Calculated properties

transition-state theory on ωB97M-V//r²SCAN+rVV10 gives bis(cyclopentadienyl)ruthenium adsorbed on dehydrated amorphous SiO2 with 1.4 free OH groups per nm² and strained, exposed Si atoms (1.45 nm² cell) (remark: not checked against measurements; one patch of a glass that a learned potential made; the slab has a lower form) an Arrhenius E_des for intact molecular desorption at 250 °C of 0.73 eV, a log10 k_des (k_des in s⁻¹) for desorption of the intact molecule at 150 °C of 7.6, a log10 k_des (k_des in s⁻¹) for desorption of the intact molecule at 250 °C of 9.3, a log10 k_des (k_des in s⁻¹) for desorption of the intact molecule at 350 °C of 10.4 and a log10 k_des (k_des in s⁻¹) for desorption of the intact molecule at 450 °C of 11.2.
transition-state theory on r²SCAN+rVV10 predicts that the reaction Si-H* + HfCp(NMe2)3 → Si-Hf(NMe2)3* + CpH (HfCp(NMe2)3 = (cyclopentadienyl)tris(dimethylamido)hafnium) on Si(110):H with one Si–H bond per top-layer atom (1.25 nm² cell, gas at 10 Pa) (remark: this method missed its lab check on sticking probabilities; with estimated vibrations) has a log₁₀ of the net reaction rate per surface site (s⁻¹) at 150 °C, side reactions ignored of -24.5, a log₁₀ of the net reaction rate per surface site (s⁻¹) at 250 °C, side reactions ignored of -20.3, a log₁₀ of the net reaction rate per surface site (s⁻¹) at 350 °C, side reactions ignored of -17.5 and a log₁₀ of the net reaction rate per surface site (s⁻¹) at 450 °C, side reactions ignored of -15.4.
transition-state theory on rev-vdW-DF2//r²SCAN+rVV10 gives bis(acetylacetonato)dicarbonylruthenium adsorbed on bare Mo(110) (1.54 nm² cell) (remark: this method missed its lab check on desorption; the adsorbed molecule has a nearly broken bond) an Arrhenius E_des for intact molecular desorption at 250 °C of 5.01 eV, a log10 k_des (k_des in s⁻¹) for desorption of the intact molecule at 150 °C of -38.2, a log10 k_des (k_des in s⁻¹) for desorption of the intact molecule at 250 °C of -26.8, a log10 k_des (k_des in s⁻¹) for desorption of the intact molecule at 350 °C of -19.1 and a log10 k_des (k_des in s⁻¹) for desorption of the intact molecule at 450 °C of -13.5.
transition-state theory on optB88-vdW//r²SCAN+rVV10 predicts that tricarbonyl(trimethylenemethane)ruthenium adsorbed on a full inhibitor layer of butanal (bound by butanal → C4H7O* + ½ H2; 4.0 per nm²), less one molecule per cell, on clean (110) facet of W (1.48 nm² cell, gas at 10 Pa) (remark: not checked against measurements; it binds more strongly between the inhibitors; with estimated vibrations) has a log10 of the equilibrium site occupancy (fraction of sites) by the intact molecule at 250 °C, neglecting reactions of -4.2.
rev-vdW-DF2//r²SCAN+rVV10 gives the reaction Mo(PhEt)2 → Mo(PhEt)* + PhEt (Mo(PhEt)2 = bis(ethylbenzene)molybdenum) on O-terminated TiN(111) with 1 ML O on the sites of the next N layer and H on 1/3 of the O atoms (1.62 nm² cell) (remark: r2SCAN+rVV10 missed its lab check on barriers; from a constrained structure, not a true saddle; its electronic state is in doubt) an activation barrier relative to the adsorbed state of 3.03 eV and a ΔETS (vs. separated reactants) of 1.84 eV.
transition-state theory on optB88-vdW//r²SCAN+rVV10 gives the reaction Ru(tmm)(CO)3 → Ru(tmm)(CO)2* + CO* (Ru(tmm)(CO)3 = tricarbonyl(trimethylenemethane)ruthenium) at a full inhibitor layer of (dimethylamino)trimethylsilane (bound by SiMe3(NMe2) → SiC3H9* + C2H6N*; 1.1 per nm²), less one molecule per cell, on Ru(0001)-(2×2)-O (0.25 ML, hcp sites) (1.76 nm² cell, gas at 10 Pa) (remark: not checked against measurements; the product can fall back, so it assumes a further step that takes 1 s; with estimated vibrations) a log₁₀ of the net reaction rate per surface site (s⁻¹) at 150 °C, side reactions ignored of 4.1, a log₁₀ of the net reaction rate per surface site (s⁻¹) at 250 °C, side reactions ignored of 3.7 and a log₁₀ of the net reaction rate per surface site (s⁻¹) at 350 °C, side reactions ignored of 3.3.
transition-state theory on ωB97M-V//r²SCAN+rVV10 gives RuO4 adsorbed on monoclinic HfO2(-111) chlorinated to 2.3 Cl/nm² at terminal sites and 6.9 Cl/nm² at bridging sites (1.31 nm² cell, gas at 10 Pa) (remark: not checked against measurements; includes the strain of a crowded layer) a log10 of the equilibrium site occupancy (fraction of sites) by the intact molecule at 250 °C, neglecting reactions of -8.2.
optB88-vdW//r²SCAN+rVV10 gives the reaction Al(iBu)3 → AlC8H18* + C4H8* + H* (in which further bonds part too; Al(iBu)3 = triisobutylaluminium) on bare Cu(111) (1.48 nm² cell) (remark: not checked against measurements; other bonds change too) a ΔEr for forming the adsorbed products from the non-interacting reactants, with the surface annealed of -1.65 eV.
transition-state theory on r²SCAN+rVV10 gives the reaction MoOF3* + H2 → MoHOF2* + HF on disordered RuO2 layer on Ru(0001), with 3.8 OH per nm² (a model of ruthenium's native oxide), carrying the product of O-H* + MoOF4 → O-MoOF3* + HF (1.57 nm² cell, gas at 10 Pa) (remark: not checked against measurements; one patch of a glass that a learned potential made) a log₁₀ of the net reaction rate per surface site (s⁻¹) at 150 °C, side reactions ignored of -15.1, a log₁₀ of the net reaction rate per surface site (s⁻¹) at 250 °C, side reactions ignored of -11.7, a log₁₀ of the net reaction rate per surface site (s⁻¹) at 350 °C, side reactions ignored of -9.5 and a log₁₀ of the net reaction rate per surface site (s⁻¹) at 450 °C, side reactions ignored of -7.8.
rev-vdW-DF2//r²SCAN+rVV10 predicts that tetrakis(dimethylamido)hafnium adsorbed on a full inhibitor layer of ethanol (bound by EtOH + OH* → C2H5O* + H2O; 5.7 per nm²), less one molecule per cell, on model of the native oxide film on cobalt, wurtzite CoO(0001) with bridging OH at a surface density of 5.7 nm⁻² (1.40 nm² cell) (remark: not checked against measurements; this method nearly closes the oxide's gap) has an adsorption energy for molecular (undissociated) adsorption, negative if favourable of -0.56 eV.